Dy4O5S in P-3m1 by r2SCAN => Fröhlich polaron coupling constant αe of conduction-band electrons 2.06, binding energy of the large electron polaron 127.2 meV, large-polaron mass m_pol (electrons) 1.065 mₑ, dimensionless Fröhlich parameter α (holes) 2.90, Fröhlich polaron binding energy for holes 182.9 meV, phonon-renormalized hole mass (Fröhlich polaron) 3.713 mₑ
TaNbO5 (tantalum niobium oxide) in Cm, monoclinic by r²SCAN+rVV10 => Fröhlich polaron coupling constant αe of conduction-band electrons 1.96, binding energy of the large electron polaron 171.2 meV, large-polaron mass m_pol (electrons) 1.004 mₑ, dimensionless Fröhlich parameter α (holes) 4.10, Fröhlich polaron binding energy for holes 369.9 meV, static dielectric constant ε0 in the Fröhlich polaron model 26.0
vanadium pentoxide in P-4m2, tetragonal by r2SCAN => Fröhlich polaron coupling constant αe of conduction-band electrons 1.91, binding energy of the large electron polaron 167.4 meV, large-polaron mass m_pol (electrons) 1.571 mₑ, dimensionless Fröhlich parameter α (holes) 2.20, Fröhlich polaron binding energy for holes 195.0 meV, phonon-renormalized hole mass (Fröhlich polaron) 2.253 mₑ
Cd4ZnBe3S8 in C2 by r²SCAN+rVV10 => Fröhlich polaron coupling constant αe of conduction-band electrons 0.66, binding energy of the large electron polaron 28.3 meV, large-polaron mass m_pol (electrons) 0.279 mₑ, dimensionless Fröhlich parameter α (holes) 1.16, static dielectric constant ε0 in the Fröhlich polaron model 8.8, average energy of the polar LO modes 43 meV